Calculations on a surface Ta atom (bonded to 10 Ta, and to C and O of the adsorbate; level with the adsorbate-free surface's top heavy atom; one of 4 alike) beside the adsorbed product of the step Ru(dmbd)(CO)3 → Ru(dmbd)(CO)2* + CO* (dmbd = 2,3-dimethylbutadiene) on clean Ta(110) surface (adsorbed at an areal density of 0.81/nm²) with RPBE ΔSCF on r²SCAN+rVV10 geometries (remark: its lab check passed, but had no case like this; the product may have lower forms) yield a core-level Ta 4f7/2 binding energy (from the Fermi level, calibrated to one measured line) of 22.19 eV and a core-level Ta 4f7/2 binding-energy shift (relative to the substrate's own line) of 0.62 eV.
With RPBE ΔSCF on r²SCAN+rVV10 geometries, we obtain for a surface Ta atom (bonded to H and 3 N, and to O of the adsorbate; level with the adsorbate-free surface's top heavy atom; one of 2 alike) beside reacted MeOH (split into CH3O (on Ta) and H (on Ta)) on bare θ-TaN(0001), ending in Ta (adsorbed at an areal density of 1.12/nm²) (remark: its lab check passed, but had no case like this; the surface is metastable, as it has a lower form; its calibration, in a metal, may not carry over; other products may be lower) a core-level Ta 4f7/2 binding energy (from the Fermi level, calibrated to one measured line) of 22.99 eV.
With HSE06 ΔSCF on r²SCAN+rVV10 geometries, we obtain for a Ta atom (in F4Ta; bonded to 4 F, and to 3 O of the surface) of reacted TaF5 (split into F4Ta (on Hf and O) and F (on Hf)) on pristine monoclinic HfO2(-111) (adsorbed at an areal density of 0.76/nm²) (remark: its lab check passed, but had no case like this; its calibration, in a metal, may not carry over; other products may be lower; less sure for a transition metal in a compound) a core-level Ta 4f7/2 binding energy (from the vacuum level of the adsorbate-free surface, calibrated to one measured line) of 32.62 eV.
Calculations on a surface Ta atom (bonded to 5 O, and to O of the adsorbate; 1.9 Å below the adsorbate-free surface's top heavy atom) beside reacted acetic acid (split into C2H3O2 (on Ta) and H (on O)) on amorphous Ta2O5 with 4.7 OH per nm² (coverage 0.79 per nm²) with PBEsol ΔSCF on r²SCAN+rVV10 geometries (remark: its lab check passed, but had no case like this; one small patch, and a learned potential made the glass; the surface is metastable, as it has a lower form; its calibration, in a metal, may not carry over; other products may be lower; less sure for a transition metal in a compound) yield a core-level Ta 4f7/2 binding energy (from the vacuum level of the adsorbate-free surface, calibrated to one measured line) of 30.57 eV.
With PBEsol ΔSCF on r²SCAN+rVV10 geometries, we obtain for a Ta atom (in C8H20N2OTa; bonded to 2 N and O, and to 3 O of the surface) of the adsorbed product of the step O-Ta(NtBu)(NEt2)2* + H2O → O-Ta(NtBu)(NEt2)(OH)* + HNEt2 (earlier: Ta(NtBu)(NEt2)3 binds at O-H and loses NEt2 as HNEt2) on amorphous InGaZnO4 with a surface OH density of 6.9 nm⁻² (adsorbed at an areal density of 0.86/nm²) (remark: its lab check passed, but had no case like this; one small patch, and a learned potential made the glass; the surface is metastable, as it has a lower form; its calibration, in a metal, may not carry over; the product may have lower forms; less sure for a transition metal in a compound) a core-level Ta 4f7/2 binding energy (from the vacuum level of the adsorbate-free surface, calibrated to one measured line) of 28.50 eV.
With HSE06 ΔSCF on r²SCAN+rVV10 geometries, we obtain for a Ta atom (bonded to 5 Cl, and to O of the surface) of intact adsorbed TaCl5 on hydroxylated monoclinic ZrO2(-111), with 4.5 bridging OH per nm² (coverage 0.75 per nm²) (remark: its lab check passed, but had no case like this; its calibration, in a metal, may not carry over; a bond of the surface opens; less sure for a transition metal in a compound) a core-level Ta 4f7/2 binding energy (from the vacuum level of the adsorbate-free surface, calibrated to one measured line) of 31.33 eV.